We ran DFT (PBEsol) on the (100) surface of theta-Al2O3 [C2/m] (17.4 Å film) (remark: doubtful: it includes the strain energy of another functional's geometry) and found that its surface energy per unit area is 0.73 J m⁻². In experiments on Al2O3 (phase not stated), the mean surface energy is 0.905 J/m² (face).
We ran rigid-ion Morse (force field) on the (110) surface of anatase-type ZrO2 [I41/amd] (4.2 Å film) and found that its surface energy per unit area is 2.71 J m⁻². In the lab, ZrO2 (amorphous) shows a mean surface energy of 0.5 J/m² (surface in air, drop solution calorimetry).
We ran WC on a (001)-oriented surface of C54-titanium disilicide (thickness t = 4.3 Å) (remark: doubtful: it includes the strain energy of another functional's geometry) and found that its surface energy per unit area is 2.00 J m⁻².
When a (10$\bar{1}$1)-oriented surface of trigonal Al$_2$SrSi$_2$ [P$\bar{3}$m1] (thickness t = 6.5 Å) is calculated with PBE+D3 (remark: doubtful: it includes the strain energy of another functional's geometry), the surface energy per unit area is 1.13 J m⁻².
When the (111) surface of NiSi2 [Fm-3m] (18.7 Å film) is calculated with DFT (PBEsol), the surface energy per unit area is 1.23 J m⁻².
When a (110)-oriented surface of tetragonal NbTa$_2$C$_2$Si [I4mm] (thickness t = 6.6 Å) is calculated with r²SCAN+rVV10 (remark: doubtful: it includes the strain energy of another functional's geometry), the surface energy per unit area is 2.03 J m⁻².
We ran DFT (PBE) on the (001) surface of Pd4Se [P-421c] (5.6 Å film) (remark: doubtful: it includes the strain energy of another functional's geometry) and found that its surface energy per unit area is 0.83 J m⁻².
We ran PET-OMat-S (machine-learned potential) on the (101) surface of PtSi4 [P4/nbm] (3.6 Å film) and found that its surface energy per unit area is 0.80 J m⁻².
We ran SevenNet-0 (machine-learned potential) on the (110) surface of cubic K2SiF6 [Fm-3m] (11.7 Å film) and found that its surface energy per unit area is 0.18 J m⁻².
We ran DFT (LDA) on the (001) surface of HfP [Fm-3m] (13.1 Å film) (remark: doubtful: it includes the strain energy of another functional's geometry) and found that its surface energy per unit area is 1.15 J m⁻².
We ran DFT (r2SCAN) on a (10$\bar{1}$1)-oriented surface of trigonal HfCu$_2$P$_2$ [P$\bar{3}$m1] (thickness t = 8.6 Å) (remark: doubtful: it includes the strain energy of another functional's geometry) and found that its surface energy per unit area is 1.82 J m⁻².
When a (0001)-oriented surface of layered hexagonal aluminum nitride (thickness t = 10.5 Å) is calculated with PET-OMat-S (machine-learned potential), the surface energy per unit area is 0.75 J m⁻².